{"compound": "NiPt₅GeSi₂", "space_group": "No. 119", "method": "PBEsol", "formation energy per atom [eV/atom]": -0.6}
{"compound": "Hg₂Zn₃Se₂Te₃", "space_group": "No. 8", "method": "r2SCAN", "formation energy per atom [eV/atom]": -0.5}
{"compound": "BiS₂", "space_group": "No. 12", "method": "r²SCAN+rVV10", "remark": "doubtful: it includes the strain energy of another functional's geometry", "formation energy per atom [eV/atom]": -0.4}
{"compound": "Mo₂Zn₃O₉", "space_group": "No. 11", "method": "LDA", "remark": "doubtful: it includes the strain energy of another functional's geometry", "formation energy per atom [eV/atom]": -2.0}